Computed values

A complex of oxygen at the carbon position and the hydrogen interstitial in 4H-CSi (4H host, defect of charge +1 at the C site having 4 Si atoms between 1.88 and 1.90 Å away) was studied in DFT-r2SCAN (remark: such values missed their lab check; the frozen core may make Si's shifts 10 to 20% too large), where its defect-induced change in the 2p binding energy of one silicon atom 1.6 Å from the center of the defect (initial-state model, relative to the perfect crystal) equals 1.39 eV, its defect-induced change in the 2p binding energy of one silicon atom 2.0 Å from the center of the defect (initial-state model, relative to the perfect crystal) equals 0.49 eV, its Si 2p binding energy shift from the defect-free crystal in the initial-state approximation, for one atom 2.3 Å from the defect centre (lower value of 2 site types at this distance) equals 1.10 eV, its initial-state chemical shift of the silicon 2p binding energy, referenced to the perfect lattice, for the atom with the higher value of 2 distinct kinds lying 2.3 Å from the centre of the defect equals 1.17 eV and its ΔE_B(Si 2p) relative to the perfect crystal (initial state, mean of 2 atoms 3.3 Å from the defect centre) equals 0.38 eV.
A complex of a substitutional sulfur atom and the fluorine interstitial in diamond cubic Si (in the q = +1 charge state) was studied in DFT-r2SCAN (remark: such values missed their lab check; one k-point can split like atoms by about 0.3 eV; the frozen core may make Si's shifts 10 to 20% too large), where its ΔE_B(Si 2p) relative to the perfect crystal (initial state, mean of 2 atoms 4.5 Å from the defect centre) equals 0.24 eV and its defect-induced change in the 2p binding energy of one silicon atom 4.6 Å from the center of the defect (initial-state model, relative to the perfect crystal) equals 0.24 eV.
Within DFT-r2SCAN, a complex of arsenic at the silicon position and a silicon-site vacancy in alpha-quartz O₂Si (in the q = -3 charge state) (remark: such values missed their lab check; an unsure alignment; the frozen core may make Si's shifts 10 to 20% too large) is found to have a defect-induced change in the 2p binding energy of one silicon atom 1.7 Å from the center of the defect (initial-state model, relative to the perfect crystal) of -2.15 eV, a defect-induced change in the 2p binding energy of one silicon atom 1.8 Å from the center of the defect (initial-state model, relative to the perfect crystal) of -2.75 eV, a defect-induced change in the 2p binding energy of one silicon atom 3.5 Å from the center of the defect (initial-state model, relative to the perfect crystal) of -3.74 eV, a defect-induced change in the 2p binding energy of one silicon atom 4.1 Å from the center of the defect (initial-state model, relative to the perfect crystal) of -2.14 eV and a defect-induced change in the 2p binding energy of one silicon atom 5.9 Å from the center of the defect (initial-state model, relative to the perfect crystal) of -3.56 eV.
Titanium at the silicon position in beta-N₄Si₃ (in the q = 0 charge state) was studied in DFT-r2SCAN (remark: such values missed their lab check), where its Si 2p binding energy shift from the defect-free crystal in the initial-state approximation, for one atom 3.1 Å from the defect centre (lower value of 2 site types at this distance) equals -0.11 eV, its mean Si 2p BE shift vs. defect-free bulk in the initial-state approximation (4 atoms 3.1 Å from the defect centre, higher-valued of 2 groups at this distance) equals -0.04 eV, its defect-induced change in the 1s binding energy of one nitrogen atom 3.2 Å from the center of the defect (initial-state model, relative to the perfect crystal) equals 0.15 eV and its defect-induced change in the 1s binding energy of one nitrogen atom 3.4 Å from the center of the defect (initial-state model, relative to the perfect crystal) equals 0.07 eV.